First-principles data

Task: estimate the PBEsol on HSE06 geometries result for a substitutional C impurity at the B site adjacent to the B vacancy in zinc-blende boron nitride (charge +1, spin 3/2, about Cs symmetry, nucleus: C with 4 N at 1.45 to 1.52 Å, part of the defect, 4.08 Å from the atom with the most spin).
Answer: ¹³C isotropic hyperfine parameter a_iso -3.88 MHz, ¹³C anisotropic hyperfine parameter b (A∥ = a + 2b) 0.59 MHz and site spin magnetisation (Voronoi-cell integration) 0.000 electrons

Q: What does LAK ΔSCF on r2SCAN geometries give for a Ga atom (neighbours O at 1.81, 1.87 and 1.87 Å; H at 1.59 Å; nearest metal Zn at 2.93 Å; 1.59 Å from the defect) at an O vacancy holding one H (charge -1; as H on metal; the missing O was bonded to 2 Ga and 1 Zn; nearest metals Ga at 1.8 Å, Ga at 1.8 Å, Zn at 2.4 Å, Zn at 3.0 Å and Zn at 3.3 Å) in amorphous Ga-Zn oxide (Ga:Zn = 1:1) (remark: not checked against measurements; a learned potential made the glass; metals trap two of the electrons; without the cell's charged background, about 0.2 eV higher per unit of positive charge)?
A: The Ga 2p XPS binding energy shift vs. the mean over Ga atoms in the defect-free film is -0.59 eV.

Task: estimate the r2SCAN ΔSCF result for a substitutional Ga impurity at the Al site adjacent to a substitutional Hf impurity at the Al site in α-aluminum(III) oxide (charge +1, atom: Hf with 6 O at 1.98 to 2.11 Å, part of the defect) (remark: such values missed their lab check, which had only other elements; the frozen core may make Hf's shifts 10 to 20% too large).
Answer: Hf 4f binding energy minus that of hafnium substituting for aluminum in charge state +1 -0.04 eV, initial-state contribution to the Hf 4f core-level shift relative to substitutional Hf on the Al site in charge state +1 -0.03 eV and final-state component of the Hf 4f CLS (vs. Hf_Al with q = +1) -0.01 eV

Task: estimate the r2SCAN+rVV10 result for anatase TiO2 with 1 Ga for Ti and 1 Cl for O in 16 formula units (lowest arrangement found, stress-free) (remark: this method missed its lab check; the rutile cell can't hold a distortion that may lower it; these methods wrongly put other TiO2 phases below rutile).
Answer: energy difference ΔE relative to the rutile structure 28.5 meV per formula unit

Task: estimate the HSE06 result for Cl on O's site next to N on O's site in monoclinic ZrO2 in P21/c (charge +3, spin 1/2, on the O site with 3 Zr at a mean 2.09 Å and the O site with 3 Zr at a mean 2.09 Å, about C1 symmetry, nucleus: Zr with 7 O at 2.07 to 2.29 Å, 3.02 Å from the atom with the most spin).
Answer: CQ(⁹¹Zr) -41.2 MHz, EFG asymmetry parameter η 0.10, site spin magnetisation (Voronoi-cell integration) 0.006 electrons, integrated s spin density inside the atomic PAW sphere 0.002 electrons, spin-up minus spin-down p occupation in the atom's PAW sphere 0.001 electrons and d-orbital spin population in the atom's PAW sphere 0.003 electrons

Q: What does r2SCAN with semicore states give for an O atom (bonded to 1 In, 1 Ga and 1 Zn at 1.96 to 2.06 Å) in amorphous mixed oxide of indium, gallium and zinc in the atomic proportions 1:1:2 (defect-free, quenched sample 8) (remark: such values missed their lab check; a learned potential made the glass)?
A: The C_Q(¹⁷O) is -3.66 MHz.

Q: What does HSE06 on r2SCAN geometries give for the recoil ejection of SiF2 from the surface of amorphous SiO₂ bearing free OH, reconstructed and then loaded with 5.5 HF per square nanometre (kick along the outward normal to the group SiF2 as a whole, which has 2 Si-O bonds to the surface and whose Si lies 2.10 Å below the highest atom, 1.45 nm² cell at 0 K) (remark: not checked against measurements; a learned potential made the glass)?
A: The unrelaxed binding energy of SiF₂ (cost of removal as a neutral unit, all atoms fixed) is 10.28 eV.

Q: What does ωB97M-V//r2SCAN+rVV10 give for the etch step *Hf + *OH + HCl(g) → *Hf-Cl + H2O(g) (HCl turning OH into H2O) on amorphous HfO₂ with a surface OH concentration of 6.7 × 10¹⁴ cm⁻² (1.19 nm² cell) (remark: not checked against measurements; a barrierless path may exist; a higher saddle may lie on the way; a lower path may exist; one patch of a glass that a learned potential made; the saddle covers only a later part of the step; the saddle covers only part of the step)?
A: The reverse activation barrier relative to the adsorbed products is 0.15 eV.

Task: estimate the r2SCAN+rVV10 result for a vacuum-separated HfO₂ (1̄11) slab containing 6 cation layers and constructed from the monoclinic structure (space group P21/c) (bare, doped with 1 Ce for Hf per 44 Å² cell, dopants in the outermost cation layer) (remark: not checked against measurements).
Answer: mean change on doping in the bond vectors of cation layer 1, counted from the face near the dopants 0.15 Å, mean change on doping in the bond vectors of cation layer 2, counted from the face near the dopants 0.03 Å, mean change on doping in the bond vectors of cation layer 3, counted from the face near the dopants 0.01 Å, mean change on doping in the bond vectors of cation layer 4, counted from the face near the dopants 0.01 Å, mean change on doping in the bond vectors of cation layer 5, counted from the face near the dopants 0.01 Å and mean change on doping in the bond vectors of cation layer 6, counted from the face near the dopants 0.00 Å

Task: estimate the transition-state theory on rev-vdW-DF2//r2SCAN+rVV10 result for the etch step (*N)SiF3 + HF(g) + HF(g) → *NH + HF(g) + SiF4(g) (HF breaking the last Si-N back bond, with a second HF as the proton's relay; once the site has reacted with 2 HF) on β-Si₃N₄(0001) surface with 6.0 F atoms and 6.0 NH groups per nm² (1.50 nm² cell) (remark: r2SCAN+rVV10 missed its lab check on barriers).
Answer: log10 of the forward rate constant (s⁻¹) at 25 °C, starting from the adsorbed reactant -7.1, log10 of the forward rate constant (s⁻¹) at 250 °C, starting from the adsorbed reactant 0.5 and log10 of the forward rate constant (s⁻¹) at 600 °C, starting from the adsorbed reactant 4.4

Task: estimate the transition-state theory with Eckart tunneling on PW6B95-D3(BJ)//ωB97X-D3(BJ) result for the gas-phase protolysis Ir(hfac)(CO)2 + N2H4 → Ir(NH2NH)(CO)2 + Hhfac (Hhfac: hexafluoroacetylacetone (enol), hfac: hexafluoroacetylacetonate) (remark: the same calculation in ωB97M-V missed its lab check on rates).
Answer: log₁₀ of the rate coefficient in cm³ molecule⁻¹ s⁻¹ at 100 °C in the high-pressure limit -21.9, log₁₀ of the rate coefficient in cm³ molecule⁻¹ s⁻¹ at 200 °C in the high-pressure limit -20.4, log₁₀ of the rate coefficient in cm³ molecule⁻¹ s⁻¹ at 300 °C in the high-pressure limit -19.4 and log₁₀ of the rate coefficient in cm³ molecule⁻¹ s⁻¹ at 400 °C in the high-pressure limit -18.7

Task: estimate the r2SCAN+rVV10 result for In-substituted rutile TiO₂ with interstitial lithium (16-f.u. supercell, 1 In_Ti, 1 Li_i) (lowest arrangement found, stress-free, space group P1) (remark: not checked against measurements; the rutile cell can't hold a distortion that may lower it).
Answer: VBM O fraction 0.98, CBM Ti fraction 0.94 and CBM O fraction 0.06

Q: What does r2SCAN give for an In atom (bonded to 5 O; 3.09 Å from the defect) at interstitial H (charge +1; as a hydroxyl; nearest metals Zn at 2.4 Å, In at 2.5 Å, Zn at 2.5 Å, In at 2.6 Å and Zn at 3.0 Å) in amorphous In-Zn oxide (In:Zn = 1:3) (remark: such values missed their lab check, which had only other elements; a learned potential made the glass)?
A: The ¹¹⁵In NMR quadrupolar coupling parameter C_Q is -273 MHz and the EFG asymmetry parameter η is 0.49.

Q: What does r2SCAN give for Ca on Y's site next to interstitial H in cubic Y2O3 in Ia-3 (charge 0, C1 symmetry, local vibrational mode: the 3rd highest of 3, a bend or wag of H across its bond to O)?
A: The mode frequency (harmonic) is 755 cm-1 and the harmonic wavenumber after ¹⁶O → ¹⁸O isotopic substitution of one oxygen atom 0.98 Å from the defect's hydrogen is 753 cm-1.

Task: estimate the rev-vdW-DF2 result for the band of the rock of CH3 bonded to N (mixed with the antisymmetric N-C stretch of CH3 bonded to N; the 3rd highest in wavenumber of 3 such; one mode per cell) at the reacting site after the step Hf(NMe2)4 → Hf(NMe2)3* + NMe2* on Ru(0001), with a quarter layer of O in hcp hollows (2×2) (1.0 nm² cell) (remark: such values missed their lab check in r2SCAN+rVV10; the product may have lower forms).
Answer: harmonic normal-mode frequency 1007 cm-1

Task: estimate the harmonic transition-state theory on optB88-vdW//rev-vdW-DF2 result for the decomposition of surface-bound CH₃CH(CH₃)OH to surface-bound CH₃CH(CH₃)O and H on Mo(110) with 5.3 coadsorbed Br atoms per nm² (1.12 nm² cell) (remark: the same calculation in rev-vdW-DF2 missed its lab check on clean surfaces' barriers; any barrier to entering the layer is left out; may be too fast, as any rise to the separated fragments isn't counted).
Answer: log10(reaction probability per collision from the gas) at 300 °C, site blocking by the layer ignored -0.2

Q: What does PBEsol give for Cu_Ir substitution at the metastable configuration of the coincidence-site-lattice interface between IrAl(110) and O-terminated α-quartz SiO₂(0001) (one solute atom per 1.27 nm², matched at 10:6 surface cells, rotated by 0°, SiO2 strained by 1.4% and -0.6%) (remark: the same calculation in r2SCAN missed its lab check; an idealized interface, with no sites tried inside the SiO2; the partner has distorted; the clean interface may be only metastable; the conductor would break within itself first; the fracture surfaces are metastable; the bare oxygen-rich face may have a lower form)?
A: The change in Griffith work of interfacial separation per solute atom (Rice-Wang, negative if embrittling), solute on the IrAl fracture surface is 0.21 eV.

Task: estimate the r2SCAN result for an O atom (bonded to 2 In and 2 Zn; to 3 In and 1 Zn without the defect; 2.64 Å from the defect) at interstitial H (charge +1; as a hydroxyl; nearest metals Ga at 2.4 Å, Zn at 2.5 Å, In at 2.9 Å, Zn at 3.0 Å and Ga at 3.3 Å) in a-InGaZnO₄ model prepared by cooling at 3 K/ps (remark: such values missed their lab check; a learned potential made the glass).
Answer: C_Q(¹⁷O) 3.18 MHz and EFG asymmetry parameter η 0.87

Task: estimate the PBEsol result for tantalum segregated at the Mo(110)∥Si-terminated 3C-SiC(111) coincidence interface (one solute atom per 0.84 nm², matched at 6:5 surface cells, rotated by 19.5°, SiC strained by 2.3% and 0.2%) (remark: the same calculation in r2SCAN missed its lab check; an idealized interface, with no sites tried inside the SiC; includes a transfer of charge that parted faces wouldn't have).
Answer: change in Griffith work of interfacial separation per solute atom (Rice-Wang, negative if embrittling), solute on the SiC fracture surface 1.94 eV

Task: estimate the RPBE on r2SCAN geometries result for silver impurity atoms dissolved in gold dialuminide in No. 225 (rich limits set by the pure elements or spontaneous vacancies, ignoring other compounds) (remark: the same calculation in r2SCAN missed its lab check).
Answer: Q (V_Al mechanism, equilibrium, Au-rich, from the most stable site) 1.64 eV and equilibrium activation energy for diffusion by the Al vacancy mechanism, relative to its most stable site (Al-rich limit) 3.02 eV

Task: estimate the RPBE on r2SCAN geometries result for the recoil ejection of O from the surface of clean TiN(100) surface after addition of 11.2 O/nm² (kick along the outward normal to the O atom, which has 2 O-Ti bonds to the surface and is outermost, 0.71 nm² cell at 0 K) (remark: not checked against measurements).
Answer: energy cost of removing a neutral oxygen atom with all atomic positions fixed 8.03 eV

Task: estimate the transition-state theory with Eckart tunneling on r2SCAN-D4//ωB97X-D3(BJ) result for the gas-phase proton-transfer reaction Ta(CH₃)₃Cl₂ + PH₃ → Ta(CH₃)₂(PH₂)Cl₂ + CH₄ (remark: the same calculation in ωB97M-V missed its lab check on rates).
Answer: log₁₀ of the rate coefficient in cm³ molecule⁻¹ s⁻¹ at 100 °C in the high-pressure limit -26.5, log₁₀ of the rate coefficient in cm³ molecule⁻¹ s⁻¹ at 200 °C in the high-pressure limit -23.9, log₁₀ of the rate coefficient in cm³ molecule⁻¹ s⁻¹ at 300 °C in the high-pressure limit -22.1 and log₁₀ of the rate coefficient in cm³ molecule⁻¹ s⁻¹ at 400 °C in the high-pressure limit -20.8

Q: What does RPBE ΔSCF on r2SCAN+rVV10 geometries give for a C atom (bonded to 3 H and Ga, and to W of the surface; one of 2 alike) of intact adsorbed GaMe3 on bare W(110) (coverage 0.88 per nm²) (remark: not checked against measurements; at best metastable, as a reacted form is lower)?
A: The EB(C 1s) + Φ(adsorbate-free surface) − EB(C 1s, C bonded to 3 H and Ga in gas-phase GaMe3) is -1.42 eV.

Task: estimate the rev-vdW-DF2 result for the CH₂C(O)CCHCHC/Pt(111) adsorption system.
Answer: smallest bond length between C of the adsorbate and Pt of the surface 1.94 Å, longest C-C bond length in the adsorbate 1.51 Å and r(C–O) within the adsorbate 1.22 Å

Q: What does PBE0-D3(BJ)//ωB97X-D3(BJ) give for the product complex of the gas-phase ligand exchange InH2(CH3) + BH3 → InH3 + BH2CH3 (singlet) (remark: not checked against measurements)?
A: The enthalpy relative to the separated reactants at 298 K is -154.5 kJ/mol.

Task: estimate the r2SCAN+rVV10 result for a free-standing (110) film of 6 cation layers cut from rutile (P42/mnm) TiO2 (2×1 cell, bare, doped with 2 Y for Ti and 1 O vacancy per 38 Å² cell, dopants in the middle layers) (remark: not checked against measurements; the k-mesh can miss a band edge).
Answer: IP (surface with the higher vacuum level) 7.81 eV, surface ionization potential on the side where the vacuum level lies lower 7.15 eV, electron affinity (EA) at the higher-vacuum-level face 5.83 eV, EEA on the low-vacuum-level side of the slab 5.17 eV and calculated band gap (counting any surface states) 2.0 eV

Task: estimate the ωB97X-D3(BJ) result for the product complex of the gas-phase protolysis Rh(EtCp)(cod) + HI → Rh(cod)I + EtCpH (singlet; EtCpH: 1-ethylcyclopentadiene, cod: 1,5-cyclooctadiene).
Answer: entropy change from the isolated reactants at 298 K and 1 bar -156.9 J/(mol K) and net Hirshfeld charge on the first reactant moiety 0.29 e

Q: What does HISS give for an O vacancy with added 2 H near the interface of SiO2 on Si(001) (model 2) (0.2 Å into the amorphous SiO2 from interface 1) (remark: one site in one model; not checked against measurements)?
A: The total binding energy with respect to 2 isolated H atoms (positive = stable), with the charge state held at +2 is 6.00 eV, the total binding energy with respect to 2 isolated H atoms (positive = stable), with the charge state held at +1 is 6.15 eV, the total binding energy with respect to 2 isolated H atoms (positive = stable), with the charge state held at 0 is 5.91 eV, the binding energy w.r.t. 2 gas-phase H atoms (positive when bound), Fermi level at the valence band edge of Si is 5.91 eV, the binding energy relative to 2 atomic H (positive if bound), Fermi level at the center of the Si bandgap is 5.91 eV and the Eb(2 H), free-atom reference, positive if bound, EF at EC(Si) is 5.91 eV.

Q: What does r2SCAN+rVV10 give for the reaction Si-O + NH3 → Si-NH2 + H-O of one molecule with one Si-O bond in amorphous HfSiO4 (at one 1.62 Å bond picked as typical, with the attacked Si bonded to 4 O, and the leaving O to 2 Si at an angle of 138° to the bond) (remark: not checked against measurements; a learned potential made the glass; other bonds change too; the search is unsure in glasses with a metal)?
A: The pre-reactive complex energy relative to the separated reactants (free molecule and empty glass) is -0.18 eV.

Q: What does r2SCAN give for a Zn atom (bonded to 3 O and 1 H; to 4 O without the defect; 1.69 Å from the defect) at interstitial H (charge -1; as H on metal; nearest metals Zn at 1.7 Å, Zn at 1.7 Å, Ga at 2.6 Å, Ga at 3.1 Å and In at 3.3 Å) in amorphous mixed oxide of indium, gallium and zinc in the atomic proportions 1:4:1 (remark: not checked against measurements; a learned potential made the glass; usually not the lowest form at this charge; without the cell's charged background, about 0.2 eV higher per unit of positive charge; with the core hole its sign may differ)?
A: The initial-state Zn 1s core-level binding energy shift relative to the Zn average in the defect-free film is 0.16 eV and the Zn 1s BE shift (initial state only, same atom, defective minus pristine) is -0.17 eV.

Q: What does ωB97M-V/C-PCM//B3LYP-D4 give for the aqueous cleavage of the Si-Si bond of SiH(OH)-Si on an edge of a ten-atom cage cut from silicon and capped with H, as on a (100) face (a cluster model of silicon) by water (helped by NH3) (3 further explicit waters, etchant at 1 mol/L, direct path with no adduct) (remark: this method missed its lab check; the change with temperature is unreliable)?
A: The common logarithm of the transition-state theory (TST) rate per bond per second in 1 molar etchant at 80 °C is 3.3.

Q: What does RPBE on r2SCAN geometries give for dissolved Os in MoN in Pnma (rich limits set by the pure elements or spontaneous vacancies, ignoring other compounds) (remark: not checked against measurements; the perfect host can distort, which makes this less sure; this route is in doubt)?
A: The equilibrium Ea for interstitial diffusion from the ground-state site, Mo-rich is 7.88 eV and the equilibrium Ea for interstitial diffusion from the ground-state site, N-rich is 8.32 eV.